Computed values

Within revPBE+D3, a freestanding sheet of Al$_{2}$Ga$_{2}$Te$_{2}$SeS (remark: doubtful: it includes the strain energy of another functional's geometry) is found to have an energy of mixing from Al4Te2SeS and Ga4Te2SeS as such sheets of -19.77 meV/atom.